Calculated properties

At the r²SCAN+rVV10 level, the etch step (*Si)2(*SiH)Si(NH2) + HF(g) + H2O(g) → (*Si)2SiF(NH2) + *SiH2 + H2O(g) (HF breaking the Si-Si dimer bond, with H2O as the proton's relay) on Si(100)-(2×1) surface with one NH$_2$ and one H per dimer (all NH$_2$ on the same side of the dimer row) (1.18 nm² cell) shows a Si-F distance at the transition state (a bond that the reaction forms) of 1.87 Å, a O-H distance at the transition state (a bond that the reaction forms) of 1.07 Å, a Si-H distance at the transition state (a bond that the reaction forms) of 2.05 Å, a F-H distance at the transition state (a bond that the reaction breaks) of 1.34 Å, a O-H distance at the transition state (a bond that the reaction breaks) of 1.10 Å and a Si-Si distance at the transition state (a bond that the reaction breaks) of 3.04 Å.